First-principles data

Compound & Space group & Case & Method & Remark & Result \\
\hline
the gas-phase dissociative ionization e⁻ + Ir(EtCp)(cod) → Ir(EtCp)⁺ + cod + 2 e⁻ & - & cod: 1,5-cyclooctadiene & B2GP-PLYP-D3(BJ)//ωB97X-D3(BJ) & not checked against measurements & thermochemical threshold at 0 K 11.82 eV \\
amorphous In-Ga oxide (In:Ga = 3:1) & - & O atom (bonded to 2 In and 2 Ga at 1.91 to 2.37 Å), defect-free, quenched sample 3 & HSE06 on r2SCAN geometries & such values missed their lab check; a learned potential made the glass & ¹⁷O QCC (C_Q) 3.38 MHz \\
adlayer of EtCp on Al/Ni-terminated NiAl(110) & - & 1.64 nm² cell & RPBE//rev-vdW-DF2 & not checked against measurements & E_f per adsorbate at 0.6 nm⁻² (average, referenced to CH4(g) and H2(g)) 8.72 eV; E_f per adsorbate at 1.2 nm⁻² (average, referenced to CH4(g) and H2(g)) 8.85 eV; E_f per adsorbate at 1.8 nm⁻² (average, referenced to CH4(g) and H2(g)) 8.79 eV; E_f per adsorbate at 2.4 nm⁻² (average, referenced to CH4(g) and H2(g)) 8.90 eV; E_f per adsorbate at 4.3 nm⁻² (average, referenced to CH4(g) and H2(g)) 9.21 eV \\
fluorinated α-Al2O3(0001) with 15.3 F/nm² & - & ligand transfer F* + Si(CH3)4 → CH3* + SiF(CH3)3, which hands CH3 to a top Al atom (originally bonded to 3 O and 3 F), 1.37 nm² cell & r2SCAN+rVV10 & this method missed its lab check on barriers; a surface atom is also pulled from its site & activation barrier relative to the adsorbed state 3.42 eV; energy of the TS referenced to the separated reactants 3.15 eV; energy barrier of the back reaction from the adsorbed products 1.31 eV; overall barrier height with desorption, max(E_j − E_i) for state j after state i 3.42 eV \\
a-Si2N2O (1.7 NH2 nm⁻², 3.4 OH nm⁻², 3.4 NH nm⁻²) & - & etch step (*NH)2(*O)Si(OH) + HF(g) → (*NH)2(*O)SiF + H2O(g) (HF replacing OH), at the Si that starts bonded to O at 1.62, O at 1.66, N at 1.70 and N at 1.73 Å, whose 1.62 Å bond breaks, 1.18 nm² cell & transition-state theory on RPBE//r2SCAN+rVV10 & r2SCAN+rVV10 missed its lab check on barriers; its edge-sharing tetrahedra may be unusually reactive; one patch of a glass that a learned potential made; one site of one small amorphous model; the surface is metastable, as it has a lower form & log10 of the elementary-step rate per free surface site in s⁻¹ from the gas at p = 1 Torr and T = 25 °C -16.6; log10 of the elementary-step rate per free surface site in s⁻¹ from the gas at p = 1 Torr and T = 250 °C -8.5; log10 of the elementary-step rate per free surface site in s⁻¹ from the gas at p = 1 Torr and T = 600 °C -4.1; log10 k (k in s⁻¹, reaction from the adsorbed state, 25 °C) -10.5; log10 k (k in s⁻¹, reaction from the adsorbed state, 250 °C) -0.7 \\
In-Ga-Zn oxide (amorphous, 1:1:4 metal atomic ratio) & - & O atom (bonded to 1 Ga and 3 Zn; 3.56 Å from the defect) at an O vacancy holding one H (charge +1; as H on metal; the missing O was bonded to 4 Zn; nearest metals Zn at 1.9 Å, Zn at 2.1 Å, Zn at 2.4 Å, Zn at 2.8 Å and Zn at 2.9 Å) & HSE06 on r2SCAN geometries & such values missed their lab check; a learned potential made the glass & ¹⁷O QCC (C_Q) 1.95 MHz \\
bare W(110) slab & - & F atom (bonded to Mo, and to 2 W of the surface) of intact adsorbed MoF6, coverage 0.88 per nm² & r2SCAN on r2SCAN+rVV10 geometries & partly dissociated, with a bond stretched by over 18%; at best metastable, as a reacted form is lower & Q_Bader of F (ground state) -0.75 e; Bader charge of F with the core hole (hole charge included) -0.09 e; adsorbate's uptake of Bader electrons in response to core ionisation (overstates the charge transfer) 0.53 \\
H-terminated Si0.5Ge0.5(100)-(2×1) with one H per dimer atom & - & etch step (*GeH)(*Si)2SiF + HF(g) + H2O(g) → (*Si)2SiF2 + *GeH2 + H2O(g) (HF breaking the Si-Ge dimer bond, with H2O as the proton's relay), at the Si that starts bonded to F at 1.62, Si at 2.35, Si at 2.36 and Ge at 2.46 Å, whose 2.46 Å bond breaks, 1.22 nm² cell & transition-state theory on HSE06-D3(BJ)//r2SCAN+rVV10 with a ωB97M-V cluster correction & r2SCAN+rVV10 missed its lab check on barriers; one random arrangement of the alloy & log10 k (k in s⁻¹, reaction from the adsorbed state, 25 °C) -4.0; log10 k (k in s⁻¹, reaction from the adsorbed state, 250 °C) 2.3; log10 k (k in s⁻¹, reaction from the adsorbed state, 600 °C) 5.6 \\
gas-phase ion-pair formation e⁻ + InCl3(NMe3) → InCl3⁻ + NMe3⁺ + e⁻ & - & - & B2GP-PLYP-D3(BJ)//ωB97X-D3(BJ) & not checked against measurements & thermochemical threshold at 0 K 6.95 eV \\
In-Ga-Zn oxide (amorphous, 2:1:1 metal atomic ratio) & - & O atom (bonded to 3 In and 1 Zn at 1.97 to 2.34 Å), defect-free, quenched sample 3 & r2SCAN with semicore states & such values missed their lab check; a learned potential made the glass & ¹⁷O QCC (C_Q) -2.03 MHz \\
tetragonal MoSi2 & - & substitutional tin on the molybdenum site & RPBE & not checked against measurements & defect relaxation volume 13.9 Å3; biaxial strain coefficient of the formation energy, (001) plane, tensile strain positive -360 meV/%; ∂E_form/∂ε for [100] uniaxial loading with free lateral relaxation, tensile strain positive -136 meV/% \\
H-capped (2×2) InP(001) & - & reaction InCH3(g) → InCH3* (adsorption of a growth species), one H on each dimer, 1.39 nm² cell & r2SCAN+rVV10 & - & shortest bond from the adsorbed In to the surface's P 2.75 Å; Hirshfeld charge of the adsorbed In atom 0.23 e; Hirshfeld charge of the adsorbed C atom -0.27 e \\
gaseous tetraisopropoxohafnium (Hf(OiPr)4) & - & O atom (bonded to C and Hf; one of 4 alike), isolated molecule & r2SCAN on r2SCAN+rVV10 geometries & - & Q_Bader of O (ground state) -1.26 e; Bader charge of O with the core hole (hole charge included) -0.71 e \\
gas-phase reaction Te(NHtBu)2 → Te(NH2)(NHtBu) + Me2C=CH2 & - & - & ωB97M-V//PBE0-D3(BJ) & not checked against measurements & ΔH_rxn at 298 K 70.0 kJ/mol; ΔG_r at 298 K and 1 bar 11 kJ/mol; ΔG_r at 500 K and 1 bar -30 kJ/mol; ΔG_r at 700 K and 1 bar -71 kJ/mol \\
splitting of FSO3H⁺ in vacuum into neutral SO2F and the OH cation & - & parent molecule: fluorosulfonic acid & ωB97M-V//ωB97X-D3(BJ) & not checked against measurements & 0 K dissociation energy 4.81 eV \\
interstitial-type O defect near the boundary of non-crystalline HfO2 on non-crystalline In3GaZn2O8 & - & 5.8 Å into the amorphous In3GaZn2O8 from interface 2, bonded to 1 O at charge +2, bonded to 1 Ga + 2 In + 1 Zn at charge -2 & HSE & one site in one model; the defect moves or rebonds away from this site; this method missed its lab check & one third of the trace of the 17O hyperfine tensor A, atom with the most spin, charge state +2 -43.1 MHz \\
Mo & Im-3m & Y replacing Mo at the peak of the γ-surface path for a 1/2[11-1] displacement on (112) & RPBE on r2SCAN geometries & not checked against measurements & E_seg at the site nearest the fault plane, negative for binding -0.865 eV \\
(-111) face of bare monoclinic HfO2 & - & ordered monolayer of the phosphonic acid C11H23O3P (R-PO(OH)2 → RPO3H* + H*, R = undec-10-enyl, H* on a surface anion) & BEEF-vdW on rev-vdW-DF2 geometries & this kind of calculation missed its lab check; at one density or more, a proton has passed between the heads, so the equation gives their average form; at one density or more, protons moved, so the layer isn't quite the equation's product & grafting density that minimizes the energy per molecule (candidates 2.29 and 4.58) 2.29 molecules/nm² \\
reaction SiCl4 + H2O → HCl + SiCl3(OH) in aqueous solution & - & undissociated molecules at 1 mol/L in pure water, no explicit solvent & DLPNO-CCSD(T)/CBS//B3LYP-D4 plus ωB97M-V/SMD solvation & checked against only a few measurements & Gibbs free energy of reaction at 25 °C -24.7 kJ/mol \\
MnP-type RhSi(010) with one H adatom per surface cell & - & 142 Å² surface cell & r²SCAN & - & mean length of the Rh–H bonds joining the added atoms to the substrate 1.78 angstrom \\
polar orthorhombic (Pca21) ZrO2 with Sb on 18.8% of the cation sites and compensating vacancies on 4.69% of the O sites & - & stress-free, one quasi-random Zr26Sb6O61 cell & r²SCAN & not checked against measurements & direction-averaged optical permittivity 5.26 \\
Ge–O bond scission by HCl in water for GeH2(GeH3)–OH (a cluster model of Ge) & - & 3 further explicit waters, etchant at 1 mol/L, its parts already together, associative path & ωB97M-V/SMD//B3LYP-D4 & this method missed its lab check; the change with temperature is unreliable & maximum Gibbs energy rise from the reactants or any minimum to a later transition state at 80 °C 33.3 kJ/mol; common logarithm of the transition-state theory (TST) rate per bond per second with 1 molar pre-associated etchant at 80 °C 7.9 \\
(10-10)-oriented 180° domain wall in Al0.583Mg0.278Ta0.139N with the wurtzite structure & - & the zigzag inversion boundary IDB*, one random arrangement of 216 sites & r2SCAN on r2SCAN+rVV10 geometries & not checked against measurements; the walls aren't all flat & wall energy 175 mJ/m²; mean E_b for domain wall motion by one step, wall kept flat 272 mJ/m² \\
In-Ga-Zn oxide (amorphous, 3:1:2 metal atomic ratio) & - & In atom (with a share of the trapped electrons; neighbours O at 2.11, 2.19, 2.27 and 2.34 Å; nearest metal Zn at 2.88 Å; 1.99 Å from the defect) at an O vacancy (charge 0; the missing O was bonded to 2 In and 2 Zn; nearest metals Zn at 1.7 Å, In at 2.0 Å, Zn at 2.3 Å, In at 2.5 Å and In at 3.2 Å) & HSE06 on r2SCAN geometries & such values missed their lab check, which had only other elements; a learned potential made the glass; it may ionize in a larger cell & ¹¹⁵In NMR quadrupolar coupling parameter C_Q -241 MHz; η_Q 0.32 \\
gaseous Si(SiH3)Cl2 & - & name: dichloro(silyl)silicon & ωB97M-V without VV10//ωB97X-D3(BJ) & - & μ 1.55 D \\
(10-14) surface of NiCl2 & - & reaction Ni* + 2 Cl* + 2 HI(g) → Ni vacancy + NiI2(g) + 2 HCl(g) at a top Ni atom (originally bonded to 5 Cl), 1.44 nm² cell & HSE06-D3(BJ)//r2SCAN+rVV10 & r2SCAN+rVV10 missed its lab check on which materials etch & energy change of the overall reaction per etched atom 2.82 eV \\
gas-phase dissociative electron attachment e⁻ + P(tBu) → P + tBu⁻ & - & - & CCSD(T)//ωB97X-D3(BJ) & not checked against measurements & thermochemical threshold at 0 K 2.39 eV \\
an adlayer of atomic Cl on Ru/Si-terminated CsCl-type RuSi(110) & - & 0.97 nm² cell & RPBE//rev-vdW-DF2 & not checked against measurements & adsorbate formation energy averaged over the layer, 8.2 nm⁻², with the chemical potential set by Cl2(g) -1.10 eV; adsorbate formation energy averaged over the layer, 9.3 nm⁻², with the chemical potential set by Cl2(g) -1.00 eV; adsorbate formation energy averaged over the layer, 10.3 nm⁻², with the chemical potential set by Cl2(g) -0.82 eV; adsorbate formation energy averaged over the layer, 12.3 nm⁻², with the chemical potential set by Cl2(g) -0.52 eV \\
ML NbOCl2 (structure type: NbOI2) & - & at +1% biaxial strain, in a form with no polar shift, on the polar form's lattice & r²SCAN & not checked against measurements & energy change on going from the polar form to this one 115.27 meV per 8-atom cell \\
a-TiO2 with a surface OH coverage of 4.1 per nm² & - & reaction OH* + EtOH → OEt* + H2O (EtOH = ethanol), 1.46 nm² cell & r2SCAN+rVV10 & one patch of a glass that a learned potential made; the saddle may be that of another motion & net Bader charge of the reacting H atom at the TS 0.61 e \\
gas-phase reaction CH3N(CH3)CH2CHCH2 → N(CH3)2 + CH2CHCH2 & - & - & rev-vdW-DF2//PBE0-D3(BJ) & not checked against measurements & Δ_rH(298 K) 253.3 kJ/mol \\
gas-phase dissociative electron attachment e⁻ + SnMe3(SiCl3) → SnMe3 + SiCl3⁻ & - & - & PBE0-D3(BJ)//ωB97X-D3(BJ) & not checked against measurements & thermochemical threshold at 0 K 0.16 eV \\